First-principles data

DFT (r2SCAN) gives Rb2VF2Br4 (space group I4/mmm) a volume of 30 Å3/atom.